{"compound": "Mo2 S3 Se1", "space_group": "P21/m, monoclinic", "method": "GFN1-xTB (tight binding)", "remark": "doubtful: it relaxed to a cell whose proportions differ from the given one's by over 8%", "energy relative to the Pmm2 order [meV/atom]": 6.098}